{"compound": "Cu(111) (clean surface)", "system": "surface Cu atom (bonded to 9 Cu, and to C and Co of the adsorbate; 0.1 Å above the adsorbate-free surface's top heavy atom) beside the adsorbed product of the step CoCp(CO)2 → Co(C5H5)(CO)* + CO*, coverage 1.14 per nm²", "method": "r2SCAN on r2SCAN+rVV10 geometries", "remark": "not fully relaxed in its magnetic state; the product may have lower forms", "initial-state Bader charge of Cu (no core hole) [e]": 0.06, "final-state Bader charge of Cu, including the core-hole charge [e]": 0.56}